Compound & Space group & Case & lab value & Functional & Remark & Result \\
\hline
Cs3F2Br & P-3m1 & - & - & r²SCAN & - & ε(0) 7.6 \\
Al3 Cu3 Ni2 & P$\bar{6}$2m & - & - & optB88-vdW & - & electronic DOS in a window of about ±0.2 eV centered on the Fermi energy 0.298 states/eV per atom \\
Cl1 O3 Sc1 Sr2 & P4/nmm & - & - & r2SCAN+D3(BJ)-ATM & - & formation energy -3.39 eV atom⁻¹ \\
ScGaF6 & R-3 & - & - & LDA & - & average volume per atom 12.2 Å³ per atom \\
Co2 Li1 Sn1 & Fm$\bar{3}$m & fixed Co$_{2}$FeSn cell & - & PBEsol & - & softest optical mode frequency at q = 0 (negative if unstable) 189.3 cm^-1 \\
Au2 Ga1 Sr1 & R$\bar{3}$m & - & - & PBEsol & - & softest optical mode frequency at q = 0 (negative if unstable) 60.43 cm^-1 \\
S3 Se3 Y4 & Pmc2$_{1}$ & - & - & PBEsol & - & direction-averaged hole mass m$_{h}$ (harmonic mean) 0.907 m_0; G$_{Hill}$ 36.24 GPa; modulus of elasticity (Hill average) 93.48 GPa; Poisson's ratio from the Hill-averaged bulk and shear moduli 0.290; longitudinal wave speed c$_{L}$ in a polycrystal 4.885 km/s \\
Mn3 Ni6 Pd1 Pt2 & C2/m & - & - & SevenNet-0 (machine-learned potential) & - & formation energy -0.14 eV atom⁻¹ \\
CdAlSbSe & R3m & -3.6% biaxial strain in the (0001) plane & - & r²SCAN & - & strain energy E$_{s}$ 26.38 meV atom⁻¹; average in-plane stress (tensile positive) -4.117 GPa \\
Pd5 Pt1 & P$\bar{6}$m2 & - & - & PBEsol & - & bulk modulus K 216 GPa \\
Ba1 Br1 O6 Rb1 Sr1 & R3m & - & - & r2SCAN+D3(BJ) & without LO-TO splitting & highest optical phonon frequency at Γ 636 cm^-1 \\
Hf1 S3 & P2$_{1}$/m & - & highest zone-centre phonon = 524 cm⁻¹ (298 K, Ag mode, Raman) & LDA & without LO-TO splitting & highest optical phonon frequency at Γ 489 cm^-1 \\
Hf1 N3 Nb1 Zr1 & P6$_{3}$mc & - & - & WC & - & electronic DOS in a window of about ±0.4 eV centered on the Fermi energy 0.248 states/eV per atom \\
Mo1 Rh1 & P2/m & - & - & r²SCAN & - & softest optical mode frequency at q = 0 (negative if unstable) 114.3 cm^-1 \\
Ge1 Mg2 O4 & Fddd & - & Ge1 Mg2 O4 (olivine structure, Pnma): longitudinal speed of sound = 7.31 km/s (polycrystal, bulk density 4.038 g/cm3); Ge1 Mg2 O4 (spinel, Fd-3m): shear modulus = 110 GPa (single crystal, 298 K) & PBEsol & - & direction-averaged hole mass m$_{h}$ (harmonic mean) 1.473 m_0; G$_{Hill}$ 53.03 GPa; modulus of elasticity (Hill average) 138.1 GPa; Poisson's ratio from the Hill-averaged bulk and shear moduli 0.302; longitudinal wave speed c$_{L}$ in a polycrystal 6.883 km/s \\
As3 Ga2 In2 P1 & Pmm2 & - & - & LDA & - & softest optical mode frequency at q = 0 (negative if unstable) 49.81 cm^-1 \\
Ga1 O1 Sc3 & Pm$\bar{3}$m & - & - & r²SCAN & - & D$_{calc}$ 4.492 g/cm3; average nearest-neighbor distance 2.348 angstrom; cell length a 4.337 angstrom; mean Ga-site bond distance (CN = 12) 3.066 angstrom \\
Al3 Ba1 Zn1 & I4mm & - & - & HISS & - & calculated band gap 0.00 eV \\
K1 S3 Sn1 & P$\bar{1}$ & - & - & HSE06 & - & calculated band gap 2.48 eV \\
Au1 Li1 Mg1 Zr1 & F$\bar{4}$3m & - & - & SCAN+rVV10 & - & formation energy -0.61 eV atom⁻¹ \\
Al4BSb5 & R3m & - & - & SevenNet-0 (machine-learned potential) & - & average volume per atom 27.6 Å³ per atom \\
Au1 C1 Mo2 & P6$_{3}$/mmc & - & - & PBEsol & without LO-TO splitting & highest optical phonon frequency at Γ 664 cm^-1 \\
K1 Rh1 Te2 & P$\bar{3}$m1 & - & - & RPA@r2SCAN & - & formation energy -0.72 eV atom⁻¹ \\
InGa3As3N & Pm & - & - & r²SCAN & - & average volume per atom 20.7 Å³ per atom \\